Calculated properties

[ωB97M-V/SMD//B3LYP-D4] Si–N bond cleavage by HF at Si(NH₂)₂-NH in the Si(NH₂)₂NH(SiH₂NH)₃ ring (silicon nitride cluster model) in aqueous solution, 3 further explicit waters, etchant at 1 mol/L, associative path (remark: this method missed its lab check; probably overstates the barrier, as another protonated group would leave first; ωB97M-V's Si-N barriers are far below those from measured etch rates): in vacuo electronic energy contribution to the free energy of activation at 25 °C = 57.2 kJ/mol, continuum solvation term of the activation Gibbs energy ΔG‡ at 25 °C = 15.5 kJ/mol, zero-point energy contribution to the Gibbs free energy of activation at 25 °C = -12.1 kJ/mol, thermal enthalpy term in the activation free energy at 25 °C = -3.0 kJ/mol, entropy term (-TΔS) of the free energy barrier at 25 °C = 4.8 kJ/mol
[ωB97M-V/SMD//B3LYP-D4] Si(OSiH₃)(OH)₂-OSiH₃ + 2 HF reaction (aqueous, Si-O cleavage, SiO₂ cluster model), 3 further explicit waters, etchant at 1 mol/L, its parts already together, associative path (remark: this method missed its lab check): in vacuo electronic energy contribution to the free energy of activation at 25 °C = -23.5 kJ/mol, continuum solvation term of the activation Gibbs energy ΔG‡ at 25 °C = 4.5 kJ/mol, zero-point energy contribution to the Gibbs free energy of activation at 25 °C = 16.8 kJ/mol, thermal enthalpy term in the activation free energy at 25 °C = -4.4 kJ/mol, entropy term (-TΔS) of the free energy barrier at 25 °C = 67.1 kJ/mol